Simulation summary

DFT (PBEsol) predicts that Fe in an interstitial position (Fe_i) in ZnO (zinc monoxide) (net charge: +3, number of unpaired electrons: 5) has a shortest Fe–Zn interatomic distance of 2.57 Å and a Fe–Zn stretching force constant for the nearest Zn atom of 4.3 eV/Å².